DFT results

## M-phase (P21/c) ZrO<sub>2</sub> (111) film with 5 layers of metal ions and vacuum on both sides, H<sub>2</sub>O adsorbed on both faces, 4 per 49 Å² on each
LDA on r2SCAN+rVV10 geometries results
remark: not checked against measurements
relative energy (references: bulk monoclinic P21/c and free H<sub>2</sub>O, 0 K): -157.5 meV per cation

## T-phase (P42/nmc) HfO<sub>2</sub> (110) film with 4 layers of metal ions and vacuum on both sides, 2 adsorbed H<sub>2</sub>O per face per 26 Å² surface unit cell, indices based on a 3.6 × 3.6 × 5.2 Å unit cell
r2SCAN on r2SCAN+rVV10 geometries results
remark: not checked against measurements
relative energy (references: bulk monoclinic P21/c and free H<sub>2</sub>O, 0 K): 32.4 meV per cation
E<sub>rel</sub> of the parent crystal (reference: bulk monoclinic P21/c): 147.5 meV per cation

## M-phase (P21/c) Hf<sub>0.5</sub>Zr<sub>0.5</sub>O<sub>2</sub> (111) film with 5 layers of metal ions and vacuum on both sides, alternating Hf and Zr planes, 6 H<sub>2</sub>O adsorbed per 49 Å² cell on each surface
PBEsol on r2SCAN+rVV10 geometries results
remark: not checked against measurements
relative energy (references: bulk monoclinic P21/c and free H<sub>2</sub>O, 0 K): -226.8 meV per cation